Simulation summary

crystal & symmetry & functional & density of states at the Fermi level [per eV per atom] \\
\hline
Ti3VN4 & Pm-3m & r2SCAN & 0.29 \\